r²SCAN predicts that rhombohedral HoCuSnCl₆ (R3) has a static k value of 12. LDA predicts that trigonal PbI₂ (P3̄m1) has a static k value of 17. Measurements on it find a static permittivity of 20.8 (at 0.5 to 1 MHz). r²SCAN+rVV10 predicts that orthorhombic HgZn₂S₃ (Imm2) has a static k value of 12. r²SCAN predicts that triclinic CsKTa₂S₆ (P1) has a static k value of 13. r²SCAN+rVV10 predicts that monoclinic SrPbO₂ (P2₁/m) has a static k value of 11. r²SCAN+rVV10 gives orthorhombic CsBa₂LuS₄ (Cmmm) a static k value of 13. r²SCAN predicts that Ca(N3)2 (C2/c) has a static k value of 7. r²SCAN predicts that monoclinic Ca₂PdTiO₆ (P2₁/c) has a static k value of 39. r²SCAN+rVV10 gives monoclinic BaGeP₂Se₆ (P2₁) a static k value of 12. r²SCAN gives orthorhombic Ba₂TiO₄ (Fmm2) a static k value of 44. r²SCAN+rVV10 predicts that monoclinic LiSCN (C2/m) has a static k value of 7. r²SCAN+rVV10 gives trigonal SrMg₂Cl₆ (P3̄1m) a static k value of 7. r²SCAN gives rhombohedral PbBi₂S₄ (R3̄m) a static k value of 70. r²SCAN+rVV10 predicts that MoO3 (Cmcm) has a static k value of 68. In experiments on MoO3 (Pnma), the static permittivity is 18 (298 K, at 1-40 kHz). r²SCAN+rVV10 predicts that monoclinic Bi₂SnSe₄ (C2/m) has a static k value of 135. r²SCAN predicts that tetragonal BaCaLu₂F₁₀ (I4/mmm) has a static k value of 14.